Computed values

* gaseous Ta(NtBu)(NEt2)3⁻, doublet, anion of: (tert-butylimido)tris(diethylamido)tantalum (TBTDET): ωB97X-D3(BJ) (remark: the ion is at best metastable) lowest Hirshfeld spin population on one diethylamido ligand 0.04, highest Hirshfeld spin population on one diethylamido ligand 0.10
* a-TiO2 with a surface OH coverage of 4.1 per nm², HfCl4 adsorbed on a full inhibitor layer of trimethoxy(propyl)silane (bound by Si(nPr)(OMe)3 + H* → SiC5H13O2* + CH4O; 2.0 per nm²), 1.46 nm² cell: r²SCAN+rVV10 (remark: it binds more strongly between the inhibitors; one patch of a glass that a learned potential made) closest Hf···O contact, Hf of the molecule to O of an inhibitor 2.27 angstrom, height of the precursor Hf atom above the topmost heavy atom of the undisturbed layer -0.1 angstrom, net QTAIM (Bader) charge of the adsorbed species -0.11 e